* U3Fe2PtGa3 [P3], Au substituting for Fe (next to 6 Ga and 3 U), 1 in 6: MS1 (remark: doubtful: it includes the strain energy of another functional's geometry) substitutional energy -0.48 eV
* InBiF6 [R-3, No. 148]: BEEF-vdW (remark: doubtful: it includes the strain energy of another functional's geometry) E_form -2.57 eV per atom
* Sc5Cu4Al [P4/mmm], (101) surface, 12.6 Å film: DFT (r2SCAN) E_surf 1.70 J/m^2
* InRhBr6 [C2], sheet, 1 layer: MACE-MPA-0+D3(BJ) (machine-learned potential) E_form -0.88 eV per atom
* YSc2PtGa3Ge2 [Amm2], neutral H interstitial, 36-atom cell, from the pure elements: DFT (PBEsol) formation enthalpy 0.31 eV
* SnHgK2Se4 [I-42m, No. 121], In_Hg defect, substituted fraction x = 1/4: hybrid DFT (HSE06) (remark: doubtful: a missing or small moment may come from starting with too little spin, or none) theoretical occupied-unoccupied gap 0.000 eV
* Fe2La2O3S2 (100) surface [I4/mmm, No. 139], 7.9-Å-thick slab: DFT (r2SCAN) (remark: doubtful) work function Φ 3.45 eV
* Cu2CdSiS4 [Pmn21], As substituting for Si, 1 in 4: DFT (r2SCAN) net μ_spin per cell 1 μB, largest on-site spin moment 0.153 μB
* ordered W0.4Mo0.6 (110) surface [I4/mmm, No. 139], 4.4-Å-thick slab: DFT (r2SCAN) average nearest-neighbor distance 2.562 Å, film thickness measured between the outermost atomic centers 2.096 Å, minimum interatomic distance 2.561 Å
* AsP [P21/m], Pb substituting for As, 1 in 16: HISS DOS within ~0.4 eV of EF 0.079 states/eV per atom
* ScS [P6_3/mmc, No. 194], Y_Sc defect, substituted fraction x = 1/18: DFT (PBEsol) substitutional energy 0.11 eV
* AlMg2NaS4 [I-42m, No. 121]: WC theoretical smallest direct gap 3.385 eV
* MoWSe2Te2 [Cm, No. 8]: MACE-MPA-0+D3(BJ) (machine-learned potential) bulk elastic modulus 49 GPa
* CoSc7Br12 [R-3, No. 148]: PBEsol+U theoretical largest energy gap near the Fermi level 1.709 eV, theoretical occupied-unoccupied gap 0.162 eV
* In2Se5 (100) surface [I4/m, No. 87], 7.3-Å-thick slab: MS0 theoretical band gap 2.22 eV
* Ni5Fe4 (010) surface [Immm, No. 71], 13.2-Å-thick slab: DFT (PBEsol) (remark: doubtful: a label or description may not fit the structure that was computed) work function Φ 4.32 eV
* PdMgSrSi2 [I-4m2, No. 119], Pt_Pd defect, substituted fraction x = 1/5: MACE-MPA-0 (machine-learned potential) substitutional energy -0.46 eV
* Cu5Pt4Ge [P-1, No. 2]: optB88-vdW DOS within ~0.4 eV of EF 0.334 states/eV per atom
* Al3GaPSb3 (11-20) surface [R3m, No. 160], 4.2-Å-thick slab: DFT (r2SCAN) E_surf 0.48 J/m^2
* orthorhombic PtSi [Pnma, No. 62], Be_Pt defect, substituted fraction x = 1/16: hybrid DFT (HSE06) (remark: doubtful) substitutional energy 2.39 eV
* BaV2CoO8 [P-3]: DFT-LDA DOS within ~0.4 eV of EF 0.410 states/eV per atom, spin polarization near the Fermi level -57.74 %, largest on-site spin moment 0.689 μB
* NbTi3 (010) surface [Amm2, No. 38], 9.5-Å-thick slab: MS-PBEl (remark: doubtful: it includes the strain energy of another functional's geometry) E_surf 1.91 J/m^2
* Pt8Sb [I4/mmm, No. 139], V_Pt[0] defect (next to 10 Pt and 2 Sb), 27-atom supercell: MS1 DOS within ~0.4 eV of EF 0.872 states/eV per atom
* CoNiB2 [Pmc21]: optPBE-vdW DOS within ~0.4 eV of EF 0.511 states/eV per atom, ΔE_mix vs. Pnma CoB and Pnma NiB 10.13 meV atom⁻¹
* Co3MoSi5 (11-20) surface [P3m1, No. 156], 7.5-Å-thick slab: DFT (r2SCAN) E_surf 2.18 J/m^2
* rock-salt PbPo, Po_Pb[0] defect, 32-site supercell, μ_Po at the Po-rich limit: TPSS (remark: doubtful: it includes the strain energy of another functional's geometry) formation enthalpy 0.37 eV
* Co3Fe2Mn [Cmmm, No. 65]: DFT (r2SCAN) magnetic moment per atom 2.33 μB per atom
* CaCs2ClI3 (100) surface [Immm, No. 71], 10.7-Å-thick slab: hybrid DFT (HSE06) E_vac − E_VBM 6.05 eV
* AlAg2Mn2S6 (010) surface [C2/m, No. 12], 15.2-Å-thick slab: DFT (PBEsol) work function Φ 5.40 eV
* Al4AgCo2 (11-20) surface [R-3m, No. 166], 7.0-Å-thick slab: MACE-MPA-0 (machine-learned potential) E_surf 1.37 J/m^2
* AlRh5Ti4 (110) surface [P4/mmm, No. 123], 4.1-Å-thick slab: hybrid DFT (HSE06) work function Φ 4.29 eV
* PdCsBr3 (010) surface [C2/m, No. 12], 10.7-Å-thick slab: rev-vdW-DF2 (remark: doubtful: it includes the strain energy of another functional's geometry) E_surf 0.13 J/m^2